compound	symmetry	functional	remark	E$_{f}$ [eV atom⁻¹]
Ru$_{3}$Ir$_{2}$Co$_{7}$	P3m1	BEEF-vdW	doubtful: it includes the strain energy of another functional's geometry	0.10
La$_{6}$InGe$_{2}$	P$\bar{6}$2m	PET-OMat-S (machine-learned potential)	-	-0.54
Mo$_{4}$GeC$_{2}$As	P$\bar{6}$m2	RPA@PBEsol	doubtful: it includes the strain energy of another functional's geometry	-0.10
Ag$_{2}$Te$_{2}$Se	C2/m	BEEF-vdW	-	0.03
Co$_{3}$Ti$_{2}$Si	P$\bar{3}$m1	PET-OMat-S (machine-learned potential)	-	-0.55
Pd$_{2}$GeS$_{6}$	C2/m	DFT-r2SCAN	doubtful: it includes the strain energy of another functional's geometry	-0.29
BaMoS$_{3}$	Pm$\bar{3}$m	DFT-r2SCAN	-	-1.31
Li$_{2}$ZnSiS$_{2}$Te$_{2}$	C2	DFT-r2SCAN	-	-0.87
Mg$_{7}$S$_{2}$Te$_{5}$	R3m	DFT-PBEsol	-	-0.94
Ge4SSe2Te	P4/mmm	WC	doubtful: it includes the strain energy of another functional's geometry	-0.19
TaWHf$_{2}$C$_{4}$	C2/m	DFT-r2SCAN	-	-0.77
Y$_{2}$Pd$_{5}$PtSi	Cm	DFT-PBEsol	-	-0.95
IrCuNi2Al4	R-3m	DFT-PBEsol	-	-0.63
Ba4As2O	I4mm	WC	doubtful: it includes the strain energy of another functional's geometry	-1.53
Mg$_{4}$Sn$_{3}$GeSb$_{8}$	P1	TPSS	doubtful: it includes the strain energy of another functional's geometry	-0.12
Ti$_{4}$MoCo$_{3}$	P4/mmm	DFT-PBEsol	-	-0.34
B$_{13}$C$_{2}$	R$\bar{3}$m	PET-MAD-S 1.6 (machine-learned potential)	-	-0.12
Ti7Ni	Im-3m	DFT-HSE06	-	0.14
InB$_{5}$P$_{3}$Sb$_{3}$	P3m1	WC	doubtful: it includes the strain energy of another functional's geometry	0.09
Sc$_{4}$CSeS$_{2}$	Cmme	DFT-HSE06	doubtful: it includes the strain energy of another functional's geometry	-1.65
Sc$_{2}$Mn$_{2}$Ga$_{2}$C	C2/m	DFT-r2SCAN	-	-0.41
Ce$_{2}$ZrO$_{6}$	P$\bar{3}$m1	DFT (LDA)	doubtful: it includes the strain energy of another functional's geometry	-3.76
KAgO$_{2}$	C2/m	AM05	doubtful: it includes the strain energy of another functional's geometry	-0.64
Ir$_{4}$In$_{3}$Pb$_{3}$	P2/m	DFT-HSE06	-	-0.01
BaYMn4P4	P4/mmm	DFT-r2SCAN	doubtful	-0.91
ordered Hf$_{2.5}$Zr$_{0.5}$N	C2	BEEF-vdW	doubtful: it includes the strain energy of another functional's geometry	-0.90
VSiSe	P4/nmm	PET-MAD-S 1.6 (machine-learned potential)	doubtful: it includes the strain energy of another functional's geometry	-0.54
TlC4O2F2	P-1	DFT-PBEsol	-	-0.85
Mo$_{2}$CoPt$_{2}$CuAl$_{2}$	P$\bar{4}$m2	N12	doubtful: it includes the strain energy of another functional's geometry	-0.18
Sr$_{3}$Ta$_{2}$ZrO$_{9}$	P$\bar{3}$m1	DFT-r2SCAN	-	-3.27
RuPt2AgCu4	R-3m	SevenNet-0 (machine-learned potential)	-	0.07
SrCaP$_{4}$O$_{8}$	Cm	DFT (LDA)	doubtful: it includes the strain energy of another functional's geometry	-2.26